Crystal  Symmetry  Case  Functional  Remark  Result
amorphous 1:1:2 indium-gallium-zinc oxide  -  O atom (neighbours Ga at 1.81 Å (which has 4 O), Zn at 1.95 Å (4 O), In at 2.06 Å (4 O); 2.77 Å from the defect) at an O vacancy with one H 3.1 Å away (charge 0; as H on metal; the missing O was bonded to 2 Ga and 1 Zn; the metals nearest to the vacant site are In at 1.9 Å, Zn at 2.2 Å, Ga at 2.7 Å, In at 3.0 Å and Ga at 3.1 Å)  LAK on r2SCAN geometries  not checked against measurements; a learned potential made the glass; it may ionize in a larger cell; this form is never the stable one in HSE06  isotropic ¹⁷O hyperfine coupling -70.6 MHz; principal ¹⁷O hyperfine value (smallest in size) -57.1 MHz; principal ¹⁷O hyperfine value (middle in size) -57.2 MHz; principal ¹⁷O hyperfine value (largest in size) -97.3 MHz
hydroxylated m-HfO2(-111) with 2.3 terminal and 2.3 bridging OH groups per nm²  -  band of the antisymmetric S-O stretch of O bonded to Hf and S (one mode per cell) at the reacting site after the step OH* + MeSO3H → O3SMe* + H2O, 1.3 nm² surface cell  PBEsol  not checked against measurements; the product may have lower forms  infrared intensity (per cell, field normal to the surface) 3.9 km/mol
reaction Ir(EtCp)(cod)* → Ir(cyclo[CH2CH2CHCHCH2CHCHCH])(EtCp)* + H* on Ir(100)  -  cod: 1,5-cyclooctadiene  harmonic transition-state theory on r2SCAN+rVV10//rev-vdW-DF2  the same calculation in rev-vdW-DF2 missed its lab check on barriers; an adsorbate's ring lies on the surface, and has nearly left its metal  log10 of the backward rate constant in s⁻¹ (300 °C, per site at unit coverages) -21.1
aqueous Zn-S scission with HBr as the etching species (Zn(OH)(H2O)2-SH cluster for ZnS)  -  3 additional explicit water molecules, 1 M pre-associated etchant, alternative to the lowest pathway found, incoming group binds to the metal first  ωB97M-V/C-PCM//B3LYP-D4  this method missed its lab check; the metal has fewer neighbors than in many solids, so may react far more easily than its film; the metal may hold too few waters; ωB97M-V's barriers on metals are below measured ones  Gibbs energy barrier at 25 °C (largest rise from the reactants or any minimum reached first) 55.4 kJ/mol
H interstitial near the Ge(001) interface with GeO2  -  Δz = 7.7 Å into Ge from interface 2, 2 Ge bonded in the +1 state, 1 Ge in the -1 state  HISS  one site in one model; its depth differs with its charge; the same calculation in HSE06 missed its lab check  transition level above valence band of Ge (+1/-1) 0.57 eV
β-Si3N4  P63/m  Hf on Si's site next to interstitial O, in its lowest form at each charge  r²SCAN  not checked against measurements  lowest principal value of the elastic dipole (positive if it expands the crystal) (charge -2, Fermi level at the valence band top) 13.3 eV; middle principal value of the elastic dipole (positive if it expands the crystal) (charge -2, Fermi level at the valence band top) 25.9 eV; highest principal value of the elastic dipole (positive if it expands the crystal) (charge -2, Fermi level at the valence band top) 32.2 eV
sinoite (disilicon dinitride oxide)  -  Ta_i  DD-RSH-CAM  a lower state may be missing; spin-orbit coupling matters here, and is left out; less sure for a partly filled d or f shell; a charge may not be stable; an unsure finite-size correction; the carriers may be the host's own; the host's gap may be too wide; this method missed its lab check  transition level below conduction band (-3/-5) 0.04 eV
transition state of the gas-phase oxidative addition CuCp + CH3CH2I → Cu(C2H5)CpI  -  along the singlet reaction coordinate  ωB97X-D3(BJ)  -  magnitude of the imaginary frequency 247 cm-1; total Hirshfeld charge on the first reactant's atoms -0.02 e
amorphous Ga-Zn-O with Ga:Zn = 1:5  -  O atom (bonded to 1 Ga and 3 Zn at 1.89 to 2.17 Å), melt-quench model no. 7, without defects  HSE06 on r2SCAN geometries  such values missed their lab check; a learned potential made the glass  quadrupole coupling C_Q of ¹⁷O -2.66 MHz
cristobalite-like GeSe2  I-42d  Pd on Ge's site  r2SCAN+rVV10  -  distance from the Pd atom to its nearest neighbour, Se (charge -1) 2.43 Å; displacement of the Pd atom from the lattice site (charge -1) 0.33 Å; distance from the Pd atom to its nearest neighbour, Se (charge -2) 2.47 Å; displacement of the Pd atom from the lattice site (charge -2) 0.03 Å; distance from the Pd atom to its nearest neighbour, Se (charge -3) 2.45 Å; displacement of the Pd atom from the lattice site (charge -3) 0.60 Å
SiH3SiHSiH3 adsorbed on Si-terminated IrSi(011) (b < a < c) precovered with 7.6 Si nm⁻²  -  supercell area of 1.57 nm²  optB88-vdW//rev-vdW-DF2  the same calculation in rev-vdW-DF2 missed its lab check on clean surfaces  formation energy (against SiH4(g) and H2(g)) -1.09 eV
gas-phase reaction [Zr(SiH3)4]2 → 2 Zr(SiH3)4  -  -  a collision-limit estimate on ωB97M-V//PBE0-D3(BJ)  not checked against measurements; unsure, as CCSD(T) disagrees; a species has a lower, rearranged form  log10 of an upper bound on the high-pressure rate constant in s⁻¹ (200 °C) -21.2; log10 of an upper bound on the high-pressure rate constant in s⁻¹ (300 °C) -13.3; log10 of an upper bound on the high-pressure rate constant in s⁻¹ (400 °C) -7.8
Al at the Σ17 [001] (530) STGB in Mo (bcc)  -  substitutional (Mo replaced), solute loading 1.15 atoms per nm²  LAK + Landauer transport  the same calculation in r2SCAN missed its lab check on pure metals' clean boundaries; may not be converged  specific resistance added to the clean boundary's 0.118 fΩ m²; specific resistance 1.05 fΩ m²; mean electron reflection probability 54.9 %; Landauer conductance per area 0.5207 ×10¹⁵ S/m²
zirconium silicate (ZrSiO4)  I41/amd, tetragonal  F_O-Y_Zr pair, charge +1, spin 1/2, about C1 symmetry, nucleus: F with 1 Si at 1.66 Å, 1 Y at 2.34 Å and 1 Zr at 2.57 Å, part of the defect, 3.02 Å from the atom with the most spin  r2SCAN on HSE06 geometries  -  net spin on the atom (in its Voronoi cell) 0.001 electrons
near-interface Si vacancy in SiO2/Si0.5Ge0.5(001) with the Si0.5Ge0.5 strained to match Si  -  depth in Si0.5Ge0.5 = 7.9 Å relative to interface 1, first-shell neighbours 2×Ge, 2×Si  r²SCAN  one site in one model; the same calculation in HSE06 missed its lab check  effective correlation energy U (charge 0) 0.57 eV; effective correlation energy U (charge -1) 0.30 eV
amorphous 2:1:3 indium-gallium-zinc oxide  -  O atom (bonded to 2 In and 1 Zn; 3.51 Å from the defect) at an O vacancy (charge 0; the missing O was bonded to 3 In; nearest metals In at 1.9 Å, In at 2.0 Å, In at 2.6 Å, Ga at 2.7 Å and Ga at 3.2 Å)  HSE06 on r2SCAN geometries  such values missed their lab check; a learned potential made the glass  quadrupole coupling C_Q of ¹⁷O 5.48 MHz